Q: What does PBEsol give for the band of the rock of CH3 bonded to Si (the highest in wavenumber of 3 such; 3 modes per cell) at the reacting site before the step O-SiMe3* + SiH(NMe2)3 → O-SiH(NMe2)2* + SiMe3(NMe2) (earlier: SiMe3(NMe2) binds at O-H and loses NMe2 as HNMe2) on OH-terminated α-cristobalite SiO2(101) with 4.9 single Si-OH groups per nm² (1.6 nm² cell) (remark: not checked against measurements)?
A: The IIR per cell (E ⊥ surface) is 50 km/mol.